DFT results

cubic diantimony trisulfide (Sb₂S₃) (Fd3̄m)
functional: HSE06+D3
calculated minimum direct energy gap: 2.52 eV
density: 3.78 g/cm3
energy relative to competing phases: 172 meV per atom
expt.: Sb2S3 (Pnma): smallest direct gap = 1.72 eV (single crystal, optical absorption); Sb2S3 (stibnite, Pnma): density = 4.6276 g/cm³ (298 K, X-ray diffraction)

orthorhombic Zr₃CdO (1 3 0) (Cmcm)
functional: DFT (r2SCAN)
workfunction: 3.70 eV

ThCr2Si2-type SrPd₂Sb₂
functional: DFT (r2SCAN)
volume per atom: 23.8 Å³/atom

U3Ru4P4 (Immm)
functional: DFT (r2SCAN)
formation energy per atom: -0.91 eV per atom

BaBi2Nb2O9 (I4/mmm)
functional: hybrid DFT (HSE06)
remark: with spin-orbit coupling
energy relative to competing phases: 43 meV per atom

orthorhombic Y₃Pd₅ (Cmcm)
functional: DFT (r2SCAN)
ħω_p (r²SCAN): 3.43 eV
line resistivity at 8 nm linewidth and 300 K (square cross-section, r2SCAN): 40.4 uOhm cm
Ziman resistivity ρe-ph at T = 77 K (r²SCAN): 4.40 uOhm cm
electron transport lifetime τtr at room temperature (Drude model, r2SCAN): 19.3 fs
phonon-limited temperature coefficient of resistivity α (r2SCAN, 300 K): 0.346 % per K
maximum-to-minimum directional resistivity ratio: 1.48

tetragonal SrSbSe₂F (P4/nmm)
functional: rev-vdW-DF2
volume per atom: 24.2 Å³/atom

alpha-PbO2-type titanium(IV) oxide
functional: hybrid DFT (HSE06)
formation energy per atom: -3.18 eV per atom
expt.: TiO2 (rutile, P42/mnm): formation enthalpy = -944.75 kJ/mol (298 K)

monoclinic rubidium zinc phosphate (RbZnPO₄) (P2₁), (1 0 1̄) face
functional: DFT (r2SCAN)
surface energy: 0.49 J m-2

rhombohedral CuInAl₄S₈ (011̄2) (R3m)
functional: DFT (r2SCAN)
surface energy: 0.38 J m-2

orthorhombic RbTbZnTe₃ (Cmcm)
functional: hybrid DFT (HSE06)
remark: 4f levels left out
calculated minimum direct energy gap: 2.08 eV

monoclinic Ho₂MnSi₂ (C2/m)
functional: DFT (r2SCAN)
remark: only rough, in a semimetal
intermediate principal plasma energy normalized to the largest: 0.69

trigonal CaCu₂S₂ (P3̄m1)
functional: r2SCAN+rVV10
κph,a (300 K, r2SCAN BTE): 1.90 W/m·K
BTE-calculated b-direction phonon thermal conductivity κph at room temperature in r2SCAN: 1.90 W/m·K
κL,c(300 K) from DFT (r2SCAN) + phonon BTE: 1.44 W/m·K
phonon MFP at 50% of cumulative κL at room temperature from the Boltzmann transport equation with r2SCAN: 24.1 nm
directionally averaged lattice thermal conductivity κl at room temperature for a monoisotopic composition (Peierls–Boltzmann equation, r2SCAN): 1.75 W/m·K
relative weight of four-phonon processes in the scattering of heat-conducting phonons at room temperature (r2SCAN Boltzmann transport): 29.2 %

rhombohedral HgCd₄Se₅ (R3m)
functional: r2SCAN+rVV10
lattice thermal conductivity along the most conductive direction at room temperature (BTE, r2SCAN): 1.52 W/m·K

monoclinic Zr₂Se₂S (C2/m)
functional: r2SCAN, for the best-conducting or the mean polarisation
remark: above a zero of ε1 at 1.97 eV that is too damped to count
lowest plasmon energy ħω_p (highest-conductivity or averaged polarization): 19.49 eV

orthorhombic Mn₃B (Cmcm)
functional: DFT (r2SCAN)
formation energy per atom: -0.22 eV per atom